amorphous Ta52La48 oxide was studied in r2SCAN (remark: a learned potential made the glass), where its static dielectric constant equals 21.546.

An O vacancy defect in non-crystalline O-Ge (33.3 at.% Ge, balance O) (mean of the individual site values) was studied in HSE06 (remark: this method failed its lab check; a learned potential made the glass; often metastable), where its E(0/−) - E_VBM equals 5.41 eV and its E_CBM - E(0/−) equals -0.18 eV.

Within r2SCAN+rVV10, non-crystalline Zn0.66Si0.26W0.08O1.42 (remark: a learned potential made the glass) is found to have an average O Born effective charge Z* of -1.84 e, an average Si Born effective charge Z* of 3.20 e, an average W Born effective charge Z* of 4.73 e and an average Zn Born effective charge Z* of 2.13 e.

Within r2SCAN, non-crystalline lanthanum aluminum oxynitride (La0.56Al0.44O0.913N0.391) (remark: a learned potential made the glass) is found to have a static dielectric constant of 22.926.

Within r2SCAN+rVV10, amorphous Sb38Ge29Se33 (remark: a learned potential made the glass) is found to have a density of 5.33 g/cm3.

Within r2SCAN+rVV10, non-crystalline aluminum silicon oxynitride (Al0.85Si0.15O0.63N0.63) (remark: a learned potential made the glass) is found to have an optical dielectric constant of 3.54 and a static dielectric constant of 9.52.

Within r2SCAN, C incorporated on the Ti site in non-crystalline O-Ti (33.3 at.% Ti, balance O) (mean of the individual site values) (remark: the same calculation in HSE06 failed its lab check; a learned potential made the glass) is found to have an E(+/0) - E_VBM of 0.46 eV, an E(0/−) - E_VBM of 2.82 eV and an E(−/2−) - E_VBM of 3.01 eV.

An O vacancy defect in non-crystalline O-Zr-Si (16.7 at.% Zr and 16.7 at.% Si, balance O) (mean of the individual site values) was studied in HSE06 (remark: this method failed its lab check; a learned potential made the glass), where its E(−/2−) - E_VBM equals 5.19 eV, its E_CBM - E(−/2−) equals 0.38 eV, its E(2+/0) - E_VBM equals 4.04 eV and its E_CBM - E(2+/0) equals 1.53 eV.

non-crystalline Se0.65Ge0.25Ga0.1 was studied in r2SCAN+rVV10 (remark: a learned potential made the glass), where its optical dielectric constant equals 6.34 and its static dielectric constant equals 9.40.

Within r2SCAN+rVV10, non-crystalline Te0.5S0.35P0.15 (remark: a learned potential made the glass) is found to have a density of 4.25 g/cm3.

Within r2SCAN+rVV10, non-crystalline Al0.52Hf0.24Zr0.16Ti0.08O1.74 (remark: a learned potential made the glass; this method failed its lab check; its conductivities tend to be low) is found to have a vibrational thermal conductivity at 100 K in the Allen–Feldman model of 0.404 W m⁻¹ K⁻¹, a vibrational thermal conductivity at 150 K in the Allen–Feldman model of 0.606 W m⁻¹ K⁻¹, a vibrational thermal conductivity at 200 K in the Allen–Feldman model of 0.764 W m⁻¹ K⁻¹, a vibrational thermal conductivity at 250 K in the Allen–Feldman model of 0.882 W m⁻¹ K⁻¹, a vibrational thermal conductivity at 400 K in the Allen–Feldman model of 1.08 W m⁻¹ K⁻¹ and a vibrational thermal conductivity at 500 K in the Allen–Feldman model of 1.15 W m⁻¹ K⁻¹.

Within r2SCAN+rVV10, non-crystalline Si0.67Al0.33O1.83 (remark: a learned potential made the glass; this method failed its lab check; its conductivities tend to be low) is found to have a κAF(300 K) of 0.915 W m⁻¹ K⁻¹ and a thermal diffusivity a (T = 300 K) of 0.527 mm²/s.

Within r2SCAN with HSE06's shift, amorphous Ge15Sb10Te75 (remark: a learned potential made the glass; this method failed a lab check: Tauc gap, between like materials) is found to have a calculated E_Tauc of 0.513 eV.

Zn incorporated on the Al site in non-crystalline O-Al (40 at.% Al, balance O) (mean of the individual site values) was studied in r2SCAN (remark: the same calculation in HSE06 failed its lab check; a learned potential made the glass), where its E(0/−) - E_VBM equals 0.33 eV.

Within r2SCAN+rVV10, amorphous Al84Si16 oxide (remark: a learned potential made the glass) is found to have an average Al Born effective charge Z* of 2.75 e, an average O Born effective charge Z* of -1.78 e and an average Si Born effective charge Z* of 3.18 e.

Within r2SCAN+rVV10, amorphous Al51Y28Si21 oxide (remark: a learned potential made the glass) is found to have a harmonic lattice specific heat CV at 500 K of 0.778 J/g·K and a harmonic lattice specific heat CV at 600 K of 0.816 J/g·K.

Si vacancy in amorphous La2Si2O7 (mean over sites) was studied in HSE06 (remark: this method failed its lab check; a learned potential made the glass), where its E(2−/3−) - E_VBM equals 3.12 eV, its E_CBM - E(2−/3−) equals 2.71 eV, its E(3−/4−) - E_VBM equals 2.28 eV, its E_CBM - E(3−/4−) equals 3.55 eV, its E(2−/4−) - E_VBM equals 2.70 eV and its E_CBM - E(2−/4−) equals 3.13 eV.

Within r2SCAN+rVV10, non-crystalline CaO-Al2O3-SiO2-MgO (molar ratio 38.3:18.5:36.8:6.5) (remark: a learned potential made the glass) is found to have an optical dielectric constant of 2.68 and a static dielectric constant of 8.82.

Within r2SCAN, a-Ni0.68Si0.27W0.05 (remark: a learned potential made the glass; some cells are partly ordered; not converged) is found to have a 300 K thermopower of 4.7 μV/K.

Within r2SCAN+rVV10, non-crystalline InSnOx (In:Sn = 65:35) (remark: a learned potential made the glass) is found to have a Cahill-Pohl lower limit to the thermal conductivity at 300 K of 0.89 W m⁻¹ K⁻¹, a Cahill minimum lattice thermal conductivity κ_min at high temperature of 0.99 W m⁻¹ K⁻¹, a longitudinal wave velocity of 4.96 km/s and a transverse sound velocity vt of 2.49 km/s.

Within r2SCAN+rVV10, non-crystalline Bi0.55Pb0.45O1.28 (remark: a learned potential made the glass; the cells have voids; this method failed its lab check; its conductivities tend to be low) is found to have a κAF(300 K) of 0.359 W m⁻¹ K⁻¹ and a thermal diffusivity a (T = 300 K) of 0.203 mm²/s.

Within r2SCAN, non-crystalline Se0.44Sb0.3Ge0.26 (remark: a learned potential made the glass) is found to have a static dielectric constant of 24.992.

Within r2SCAN+rVV10, non-crystalline Te0.68Se0.16Ge0.11Si0.05 (remark: a learned potential made the glass) is found to have a density of 5.171 g/cm3, a Young's modulus of 17.916 GPa, an average coordination number of 2.407, an average bond distance of 2.637 angstrom and a formation energy relative to the pure elements of 0.006 eV atom⁻¹.

Within r2SCAN, amorphous W56Co39Si5 (remark: a learned potential made the glass; some cells are partly ordered) is found to have a harmonic lattice specific heat CV at 100 K of 0.123 J/g·K, a harmonic lattice specific heat CV at 150 K of 0.154 J/g·K, a harmonic lattice specific heat CV at 200 K of 0.170 J/g·K, a harmonic lattice specific heat CV at 250 K of 0.178 J/g·K, a harmonic lattice specific heat CV at 300 K of 0.183 J/g·K and a harmonic lattice specific heat CV at 400 K of 0.188 J/g·K.